According to PBEsol+D3(BJ), SrBiBS4 (C2/m) (remark: doubtful: it includes the strain energy of another functional's geometry) has a formation energy of -1.03 eV per atom.

According to DFT-r2SCAN, Ni2Co2Pd2Si2Ge (Pm) (remark: doubtful: a missing or small moment may come from starting with too little spin, or none) has a formation energy of -0.37 eV per atom.

At the DFT-PBEsol level, GaAlNi12Fe2 (I4/mmm) shows a formation energy of -0.23 eV per atom.

According to rev-vdW-DF2, SnAu4PdAs2 (Immm) (remark: doubtful: it includes the strain energy of another functional's geometry) has a formation energy of 0.06 eV per atom.

At the DFT-HSE06 level, Mn2WTa3 (P4/mmm) (remark: doubtful: it includes the strain energy of another functional's geometry) shows a formation energy of 0.27 eV per atom.

According to vdW-DF2, VZnPt7 (Imm2) (remark: doubtful: it includes the strain energy of another functional's geometry) has a formation energy of -0.19 eV per atom.

At the vdW-DF3-opt2 level, CuRh4Hf5 (P4/mmm) (remark: doubtful: it includes the strain energy of another functional's geometry) shows a formation energy of -0.73 eV per atom.

According to r²SCAN+SOC, CuRh3 (P-6m2) (remark: doubtful: it includes the strain energy of another functional's geometry) has a formation energy of 0.07 eV per atom.

At the optB88-vdW level, AlNi3Nb2 (P63/mmc) (remark: doubtful: it includes the strain energy of another functional's geometry) shows a formation energy of -0.34 eV per atom.

According to TM, PtRh2Ir (P4/mmm) (remark: doubtful: it includes the strain energy of another functional's geometry) has a formation energy of -0.04 eV per atom.

At the optB88-vdW level, α-Ga2O3 (R-3c) (remark: doubtful: it includes the strain energy of another functional's geometry) shows a formation energy of -2.00 eV per atom. In the lab, Ga2O3 (monoclinic, C2/m) shows a formation enthalpy of -2.2576 eV/atom (298 K).

According to MACE-MPA-0 (machine-learned potential), TiV3B4 (Cm) has a formation energy of -0.85 eV per atom.

At the r²SCAN+rVV10 level, Ga3NiRh2Hf3 (P-62m) shows a formation energy of -0.82 eV per atom.

At the PET-OMat-S (machine-learned potential) level, MgZr5ScSn (Amm2) shows a formation energy of -0.18 eV per atom.

At the SevenNet-0+D3(BJ) (machine-learned potential) level, TiGeTe4 (Cmc21) shows a formation energy of -0.41 eV per atom.

At the DFT-PBEsol level, Mo5Ta2C3N4 (P-6m2) shows a formation energy of -0.45 eV per atom.